RuIr₃ in C2/m, V_Ru× center, 32-atom cell
functional: PBEsol
density of electronic states g(E) within roughly 0.4 eV on either side of the Fermi level: 0.923 states/eV per atom

Sr₄PdAu₃Zn₄ in Pm
functional: r2SCAN+D3(BJ)
density of electronic states g(E) within roughly 0.4 eV on either side of the Fermi level: 0.527 states/eV per atom
SrPdZn–SrAuZn mixing energy (Pnma endmembers as reference): 2.266 meV/atom

LaAg2AlIn in P4/mmm
functional: HSE06
density of electronic states g(E) within roughly 0.4 eV on either side of the Fermi level: 0.488 states/eV per atom

YFe2SiP in I4mm, Ni substituting for Fe, 1 in 10
functional: PBEsol
density of electronic states g(E) within roughly 0.4 eV on either side of the Fermi level: 0.599 states/eV per atom

Mg₂WMoO₆ in R3, N_O center (site 2 of 2), 1 in 24
functional: r2SCAN
density of electronic states g(E) within roughly 0.4 eV on either side of the Fermi level: 0.194 states/eV per atom
spin polarization ratio near the Fermi energy: -76.97 %
net magnetic moment of the simulation cell (spin only): 9 μB
largest atomic spin magnetic moment: 1.733 μB

ZrTi₂In₅ in I4/mmm
functional: LDA
density of electronic states g(E) within roughly 0.4 eV on either side of the Fermi level: 0.605 states/eV per atom

MoNi₅ in P6̄2m
functional: OFR2
density of electronic states g(E) within roughly 0.4 eV on either side of the Fermi level: 1.149 states/eV per atom

Ti₃AuC in Cmcm, Ti_Au× center, 30-atom cell
functional: r2SCAN
density of electronic states g(E) within roughly 0.4 eV on either side of the Fermi level: 0.764 states/eV per atom

A15 W₃Si in Pm3̄n
functional: HSE12s
density of electronic states g(E) within roughly 0.4 eV on either side of the Fermi level: 0.357 states/eV per atom

L12 TiPd₃, Mn_Ti center, 1 in 8
functional: PBEsol
density of electronic states g(E) within roughly 0.4 eV on either side of the Fermi level: 0.343 states/eV per atom
spin polarization ratio near the Fermi energy: 5.63 %
net magnetic moment of the simulation cell (spin only): 4.589 μB
largest atomic spin magnetic moment: 4.096 μB

Sr₂NiCuAs₂ in P6̄m2, V_Cu× center, 24-atom cell
functional: BEEF-vdW
remark: doubtful
density of electronic states g(E) within roughly 0.4 eV on either side of the Fermi level: 0.570 states/eV per atom

V₅Tl in Cmmm
functional: rSCAN
density of electronic states g(E) within roughly 0.4 eV on either side of the Fermi level: 0.848 states/eV per atom

Ge₃Si₃C₄ in Imm2, In_Ge center (site 1 of 3), 1 in 15
functional: LDA
density of electronic states g(E) within roughly 0.4 eV on either side of the Fermi level: 0.115 states/eV per atom

Ti₂VCN₂ in I4mm, Va_N× center (next to 5 Ti and 1 V), 30-atom cell
functional: vdW-DF-cx
density of electronic states g(E) within roughly 0.4 eV on either side of the Fermi level: 0.463 states/eV per atom

Mn₂PtNi₉ in Cmmm, V_Ni× center (site 4 of 4), 24-atom cell
functional: PBEsol
density of electronic states g(E) within roughly 0.4 eV on either side of the Fermi level: 1.349 states/eV per atom
spin polarization ratio near the Fermi energy: -12.47 %
net magnetic moment of the simulation cell (spin only): 22.52 μB
largest atomic spin magnetic moment: 3.277 μB

NbNi₅ in F4̄3m, Mo_Nb center, 1 in 4
functional: r2SCAN+rVV10
density of electronic states g(E) within roughly 0.4 eV on either side of the Fermi level: 0.834 states/eV per atom

Fe₅Si in P4/mmm, Pb_Si center, 1 in 4
functional: PBEsol
density of electronic states g(E) within roughly 0.4 eV on either side of the Fermi level: 1.023 states/eV per atom
spin polarization ratio near the Fermi energy: 12.75 %
net magnetic moment of the simulation cell (spin only): 37.77 μB
largest atomic spin magnetic moment: 2.538 μB

Ni6Zn2C in P4/mmm, N substituting for C, 1 in 4
functional: PBEsol
density of electronic states g(E) within roughly 0.4 eV on either side of the Fermi level: 0.646 states/eV per atom

W₂MnB₂ in P4/mbm
functional: PBEsol
remark: not the ground state
density of electronic states g(E) within roughly 0.4 eV on either side of the Fermi level: 0.539 states/eV per atom
spin polarization ratio near the Fermi energy: 17.48 %
largest atomic spin magnetic moment: 1.752 μB

LaIrSn in P31m, In_Sn center, 1 in 9
functional: PBEsol
density of electronic states g(E) within roughly 0.4 eV on either side of the Fermi level: 0.598 states/eV per atom

Ir₂Ni₄GaSi in P4̄m2, Sn_Si center, 1 in 4
functional: v2-sregTM
density of electronic states g(E) within roughly 0.4 eV on either side of the Fermi level: 0.852 states/eV per atom
spin polarization ratio near the Fermi energy: -37.38 %
net magnetic moment of the simulation cell (spin only): 8.774 μB
largest atomic spin magnetic moment: 0.661 μB

Ba₂AuIn₄Ge₃ in P4̄m2, Hg_In center (site 3 of 3), 25% Hg
functional: r2SCAN
density of electronic states g(E) within roughly 0.4 eV on either side of the Fermi level: 0.386 states/eV per atom

BaSn2Ge2 in I4/mmm, neutral C interstitial, 25-atom cell
functional: rev-vdW-DF2
remark: doubtful
density of electronic states g(E) within roughly 0.4 eV on either side of the Fermi level: 0.376 states/eV per atom

InSe in Pmmn
functional: HSE06
density of electronic states g(E) within roughly 0.4 eV on either side of the Fermi level: 0.118 states/eV per atom